Simulation summary

crystal, space group, system, method, remark, result
Ga₂Al₄P₃As₃, Cm, -, DFT (r2SCAN), doubtful, effective mass of electrons 0.34 mₑ
BaMgIn₃, I-4m2, at p = 3 GPa, MN15-L, -, electronic DOS in a window of about ±0.2 eV centered on the Fermi energy 0.315 states/eV per atom
Ag₈Al, I4/mmm, -, DFT (r2SCAN), -, cell volume per atom 17.0 Å³ per atom
zinc-blende SiGe, -, -, GFN1-xTB (tight binding), -, bulk modulus B 76 GPa